Computed values

With DD-PBE0 on HSE06 geometries, we obtain for a Si-for-Al substitution complexed with a vacancy on the Al sublattice (Si_Al–V_Al) in AlN (aluminium nitride) (charge +1, spin 3/2, about C1 symmetry, nucleus: Al with 4 N at 1.87 to 1.92 Å, 5.05 Å from the atom with the most spin) (remark: the ground state is unsure) an aluminum-27 nuclear quadrupole coupling eQV_zz/h of -3.00 MHz and a spin-up minus spin-down electron count in the atom's Voronoi cell of 0.001 electrons.